First-principles data

| Crystal | Symmetry | Theory | Remark | Energy of mixing from BeAlSiN3 and BeAlSiP3 in the Cc structure [meV/atom] |
|---|---|---|---|---|
| triclinic Be2Al2Si2P3N3 | P1, No. 1 | HSE06 | doubtful: it includes the strain energy of another functional's geometry | 276.0 |